Computed values

MoOCl4(ads) → MoCl4(ads) + O(ads) on Mo(321) at a CO precoverage of 7.2 nm⁻², surface cell area 1.11 nm² | RPBE//rev-vdW-DF2 (remark: the saddle has no imaginary mode on a rigid slab; the layer rearranges into a higher form than its reference, and a lower one may exist; any barrier to entering the layer is left out; further bonds break past the saddle) | transition-state level on the energy profile, with the gas-phase reactant as zero: -2.04 eV
the reaction Rh(EtCp)(cod)* → Rh(cod)* + (EtCp)* on Rh(111) precovered with 5.7 NH per nm², 1.57 nm² cell, cod: 1,5-cyclooctadiene | rev-vdW-DF2 (remark: this method missed its lab check on clean surfaces' barriers; any barrier to entering the layer is left out; the saddle is mainly another motion than the bond's breaking) | transition-state level on the energy profile, with the gas-phase reactant as zero: 0.24 eV
dissociation of adsorbed CH3CH(CH3)CH3 into CH3C(CH3)CH3* and H* on Al-terminated NiAl(100) | RPBE//rev-vdW-DF2 | transition-state level on the energy profile, with the gas-phase reactant as zero: 1.70 eV
reaction Ru(CH2CHCHCH2)(PhEt)* → Ru(PhEt)* + CH2CHCHCH2* on Ru(10-15) precovered with 11.8 H per nm², 1.69 nm² cell, PhEt: ethylbenzene | r2SCAN+rVV10//rev-vdW-DF2 (remark: the same calculation in rev-vdW-DF2 missed its lab check on clean surfaces' barriers) | transition-state level on the energy profile, with the gas-phase reactant as zero: -3.06 eV
reaction Al(CH3)3* → Al(CH3)2* + CH3* on Al-terminated RuAl(100) precovered with 11.2 CO per nm², surface cell area 1.07 nm² | rev-vdW-DF2 (remark: this method missed its lab check on clean surfaces' barriers; the surface itself rearranges; the layer rearranges into a higher form than its reference, and a lower one may exist; the path may rise further; only an estimate, as no saddle converged) | transition-state level on the energy profile, with the gas-phase reactant as zero: 3.87 eV
dissociation of adsorbed HCOOH into adsorbed CHOH and O on Ir(111) with 1.9 preadsorbed Cp ligands per nm², surface cell area 1.61 nm² | rev-vdW-DF2 (remark: this method missed its lab check on clean surfaces' barriers; the layer has a lower arrangement that the search missed; any barrier to entering the layer is left out) | transition-state level on the energy profile, with the gas-phase reactant as zero: 0.17 eV
WO2Cl2* dissociation to WOCl2* + O* on the (112) face of Si-terminated tetragonal WSi2 carrying 4.8 CH3 per nm², surface cell area 1.24 nm² | r2SCAN+rVV10//rev-vdW-DF2 (remark: the same calculation in rev-vdW-DF2 missed its lab check on clean surfaces' barriers; the saddle has no imaginary mode on a rigid slab; the surface itself rearranges; the layer rearranges into a higher form than its reference, and a lower one may exist) | transition-state level on the energy profile, with the gas-phase reactant as zero: -1.18 eV | change in transition-state energy from the clean surface, with both energies relative to the gas: 0.98 eV
reaction H2* → 2 H* on Si-terminated Mo3Si(110) precovered with 17.7 H per nm², surface cell area 1.35 nm² | rev-vdW-DF2 (remark: this method missed its lab check on clean surfaces' barriers; the layer rearranges into a higher form than its reference, and a lower one may exist; the search may have missed a lower arrangement of the layer) | transition-state level on the energy profile, with the gas-phase reactant as zero: 0.33 eV | change in transition-state energy from the clean surface, with both energies relative to the gas: 0.46 eV
the reaction ScCp2Cl* → ScCpCl* + (Cp)* on Al/Sc-terminated Al3Sc(111) precovered with 2.5 (Cp) per nm², 2.03 nm² cell | rev-vdW-DF2 (remark: this method missed its lab check on clean surfaces' barriers; the path may rise further; a lower path may have been missed; only an estimate, as no saddle converged; DFT didn't follow the whole path) | transition-state level on the energy profile, with the gas-phase reactant as zero: 0.35 eV
the reaction MoF6* → MoF5* + F* on Si-terminated tetragonal MoSi2(112) precovered with 3.2 N(CH3)2 per nm², 1.24 nm² cell | rev-vdW-DF2 (remark: this method missed its lab check on clean surfaces' barriers; any barrier to entering the layer is left out; the saddle is mainly another motion than the bond's breaking) | transition-state level on the energy profile, with the gas-phase reactant as zero: -2.02 eV
surface reaction HCl(a) → Cl(a) + H(a) over Si-terminated TaSi2(10-12) precovered by Cl at 9.2 per nm², surface cell area 1.53 nm² | RPBE//rev-vdW-DF2 (remark: the layer has a lower arrangement that the search missed; the surface itself rearranges; the layer rearranges into a higher form than its reference, and a lower one may exist; may include a further rebuilding of the surface; the layer is metastable) | transition-state level on the energy profile, with the gas-phase reactant as zero: 2.00 eV | change in transition-state energy from the clean surface, with both energies relative to the gas: 1.81 eV